Simulation summary

| Formula | Space group | measured | Method | Result |
|---|---|---|---|---|
| Sr₃Cs₄Br₁₀ | I4/mmm, No. 139 | - | HSE06 | calculated least direct gap 5.59 eV; calculated band gap with spin-orbit coupling 5.35 eV |
| C₁₃H₁₄F₂N₆O₂ | P1̄, No. 2 | - | HSE06 | calculated least direct gap 5.36 eV; calculated band gap with spin-orbit coupling 5.34 eV |
| Ti₂KCl₇ | P2₁/m, No. 11 | - | HSE06 | calculated least direct gap 2.75 eV |
| Ir2VTe6 | C2/m | - | HSE06 | calculated least direct gap 0.24 eV |
| Ca2Hf7O16 | R-3 | - | GW (G0W0 from r2SCAN) | calculated least direct gap 6.56 eV; quasiparticle weight at valence top 0.78; quasiparticle weight at conduction bottom 0.84; calculated band gap with spin-orbit coupling 6.52 eV; calculated least direct gap with spin-orbit coupling 6.56 eV |
| Ba₃K₂Br₈ | Cmmm, No. 65 | - | r2SCAN+rVV10 | calculated least direct gap 4.45 eV |
| CdTe | P6₄22, No. 181 | CdTe (F-43m): band gap = 1.45 eV (bulk); CdTe (zinc blende, F-43m): band gap = 1.5 eV | GW (G0W0 from r2SCAN) | calculated least direct gap 1.20 eV; quasiparticle weight at valence top 0.77; quasiparticle weight at conduction bottom 0.79; calculated band gap with spin-orbit coupling 0.95 eV; calculated least direct gap with spin-orbit coupling 1.04 eV |
| NbHfCrO₆ | P4₂nm, No. 102 | - | HSE06 | calculated least direct gap 3.83 eV; calculated band gap with spin-orbit coupling 3.68 eV |
| WLa₂LiO₆ | P2₁/c, No. 14 | - | r2SCAN+U | calculated least direct gap 1.79 eV; calculated band gap with spin-orbit coupling 1.61 eV |
| BaTaP₂O₈ | C2/m, No. 12 | - | r2SCAN | calculated least direct gap 1.02 eV; calculated band gap with spin-orbit coupling 0.92 eV |
| C4H6N11NaO2 | C2/c | - | HSE06 | calculated least direct gap 4.16 eV; calculated band gap with spin-orbit coupling 4.15 eV |
| HfCrSr₂O₆ | I4/m, No. 87 | - | HSE06 | calculated least direct gap 1.95 eV; calculated band gap with spin-orbit coupling 1.93 eV |
| In₂CaF₆ | C2/c, No. 15 | - | HSE06 | calculated least direct gap 4.12 eV; calculated band gap with spin-orbit coupling 4.02 eV |
| SnIn₄S₇ | Pmn2₁, No. 31 | - | r2SCAN+rVV10 | calculated least direct gap 2.37 eV; calculated band gap with spin-orbit coupling 2.33 eV |
| BaGeS₃ | P2₁/c, No. 14 | - | HSE06 | calculated least direct gap 2.62 eV; calculated band gap with spin-orbit coupling 2.61 eV |
| UCs₄S₄ | I4̄2m, No. 121 | - | HSE06 | calculated least direct gap 2.97 eV |
| ZnCdTe₂ | Cm, No. 8 | - | HSE06 | calculated least direct gap 1.83 eV; calculated band gap with spin-orbit coupling 1.55 eV; calculated least direct gap with spin-orbit coupling 1.55 eV |
| Ir₃Sr₂O₈ | C2/m, No. 12 | - | HSE06 | calculated least direct gap 1.52 eV |
| Fr3Mn2Cl7 | I4/mmm | - | HSE06 | calculated least direct gap 5.43 eV; calculated band gap with spin-orbit coupling 5.28 eV |
| Cs2ThBrCl5 | I4mm | - | HSE06 | calculated least direct gap 5.89 eV; calculated band gap with spin-orbit coupling 5.70 eV; calculated least direct gap with spin-orbit coupling 5.70 eV |
| Sr8AuSb5 | I-4 | - | HSE06 | calculated least direct gap 1.40 eV; calculated band gap with spin-orbit coupling 0.91 eV; calculated least direct gap with spin-orbit coupling 1.11 eV |
| RbFeCrS3 | P21/m | - | HSE06 | calculated least direct gap 0.99 eV |
| Ba2HfTiN4 | P4mm | - | GW (G0W0 from r2SCAN) | calculated least direct gap 2.10 eV; quasiparticle weight at valence top 0.75; quasiparticle weight at conduction bottom 0.80; calculated band gap with spin-orbit coupling 2.01 eV; calculated least direct gap with spin-orbit coupling 2.01 eV |
| C₁₆H₁₂N₂ | P2₁/c, No. 14 | - | HSE06 | calculated least direct gap 4.53 eV; calculated band gap with spin-orbit coupling 4.48 eV |
| AlLiAs₂O₇ | C2, No. 5 | - | HSE06 | calculated least direct gap 5.66 eV; calculated band gap with spin-orbit coupling 5.58 eV |
| MoTa₃Se₂S₆ | Imm2, No. 44 | - | HSE06 | calculated least direct gap 0.36 eV |
| CoPO₄ | Cmcm, No. 63 | - | r2SCAN+U | calculated least direct gap 1.54 eV |
| NbTl₃F₈ | P6₃mc, No. 186 | - | r2SCAN | calculated least direct gap 3.53 eV; calculated band gap with spin-orbit coupling 3.43 eV |
| C9H14N2O2 | P-1 | - | HSE06 | calculated least direct gap 6.00 eV; calculated band gap with spin-orbit coupling 5.93 eV |
| C40H28MnN2O6 | P-1 | - | HSE06 | calculated least direct gap 2.11 eV |
| CrTlNaO₄ | P2₁/m, No. 11 | - | HSE06 | calculated least direct gap 3.98 eV; calculated band gap with spin-orbit coupling 3.75 eV; calculated least direct gap with spin-orbit coupling 3.95 eV |
| AuOCl | R3̄, No. 148 | - | HSE06 | calculated least direct gap 2.49 eV; calculated band gap with spin-orbit coupling 2.41 eV; calculated least direct gap with spin-orbit coupling 2.50 eV |